DFT results

| crystal | space group | system | theory | remark | result |
|---|---|---|---|---|---|
| Fe6Ge2P | P-62m, #189 | - | DFT-PBEsol | - | average DOS within approximately ±0.2 eV of the Fermi level 0.819 states/eV per atom; electron spin polarization in an energy window around E_F -80.22 %; arithmetic mean of the Voigt and Reuss shear moduli 81.57 GPa; Young's modulus (Voigt–Reuss–Hill average) 216.2 GPa; elastic stiffness constant C11 325.4 GPa; elastic stiffness constant C12 163.4 GPa |
| Sr2In3Bi2(100) surface | C2/m, #12 | 5.6 Å thick | DFT-PBEsol | - | average DOS within approximately ±0.2 eV of the Fermi level 0.372 states/eV per atom |
| Sc2AsSb | R-3m | (11-20) surface, 5.9 Å film | DFT-PBEsol | - | average DOS within approximately ±0.2 eV of the Fermi level 0.593 states/eV per atom |
| CaCuSn(100) surface | P4/nmm, #129 | 4.4 Å thick | SOGGA | doubtful | average DOS within approximately ±0.2 eV of the Fermi level 0.589 states/eV per atom |
| V2FePt6 | P-62m, #189 | - | mBEEF | not the ground state; doubtful | average DOS within approximately ±0.2 eV of the Fermi level 0.657 states/eV per atom; electron spin polarization in an energy window around E_F -7.93 %; largest local magnetic moment (spin contribution) 3.247 Bohr magnetons |
| Co4Ni3 | Immm | (100) surface, 4.9 Å film | DFT-r2SCAN | - | average DOS within approximately ±0.2 eV of the Fermi level 0.836 states/eV per atom; electron spin polarization in an energy window around E_F -67.51 %; largest local magnetic moment (spin contribution) 2.095 Bohr magnetons |
| CaLaPdAu(110) surface | F-43m, #216 | 10.2 Å thick | DFT-PBEsol | - | average DOS within approximately ±0.2 eV of the Fermi level 0.809 states/eV per atom |
| Nb4NiAs(101) surface | P4/mcc, #124 | 3.9 Å thick | DFT-r2SCAN | - | average DOS within approximately ±0.2 eV of the Fermi level 0.856 states/eV per atom |
| Pd8AgZn2(100) surface | C2/m, #12 | 6.5 Å thick | optPBE-vdW | doubtful: the average over energy may be far from the value at the Fermi level itself, and can even change the other way | average DOS within approximately ±0.2 eV of the Fermi level 0.944 states/eV per atom |
| Mg5In2Ga | I4/mmm | - | DFT-HSE06 | - | average DOS within approximately ±0.2 eV of the Fermi level 0.355 states/eV per atom |
| MnFe2Ni3(101) surface | P4/nmm, #129 | 9.9 Å thick | DFT-r2SCAN | - | average DOS within approximately ±0.2 eV of the Fermi level 0.576 states/eV per atom; electron spin polarization in an energy window around E_F -42.77 %; largest local magnetic moment (spin contribution) 4.050 Bohr magnetons |
| Pt7Ni2 | - | (11-20)-oriented film, thickness ≈ 7 Å, indexed as {211} in the underlying cubic cell | DFT-PBEsol | - | average DOS within approximately ±0.2 eV of the Fermi level 1.768 states/eV per atom; electron spin polarization in an energy window around E_F -31.23 %; largest local magnetic moment (spin contribution) 0.864 Bohr magnetons |
| SrPtAs | - | (11-20)-oriented film, ≈11-Å-thick layer with the outermost Sr substituted by Ca, indices in the ordered crystal's lattice basis | DFT-HSE06 | - | average DOS within approximately ±0.2 eV of the Fermi level 0.307 states/eV per atom |
| Pt3Ga(101) surface | I4/mcm, #140 | 11.2 Å thick | DFT-r2SCAN | - | average DOS within approximately ±0.2 eV of the Fermi level 0.596 states/eV per atom |
| Au2Ag3 | - | (100)-oriented film, ~10 Å thick, outermost Ag replaced by Cu | DFT-HSE06 | doubtful | average DOS within approximately ±0.2 eV of the Fermi level 0.223 states/eV per atom |
| Au2Al | - | (110)-oriented film, ~8 Å thick, outermost Al replaced by Ga | DFT-r2SCAN | doubtful | average DOS within approximately ±0.2 eV of the Fermi level 0.324 states/eV per atom |